Simulation summary

crystal & space group & functional & energy of mixing from Ge and Sn in the P63/mmc structure [meV/atom] \\
\hline
monoclinic Ge₅Sn₃ & Cm, #8 & GFN1-xTB (tight binding) & -177.3 \\